ScB3C3 (P-62m); r²SCAN; computed VBM–CBM gap 0.2 eV
lead iridium oxide (Pb2Ir2O7) (Fd-3m), (111) face; r²SCAN (remark: may be polar); surface energy σ 1.2 J m-2